PBEsol+SOC gives Co (Fm-3m) (-1% uniaxial strain along [001]) a net magnetization of 1.62 Bohr magnetons per atom. As measured, unstrained Co (fcc, Fm-3m) has a saturation moment per atom of 1.7 μB (approximate value).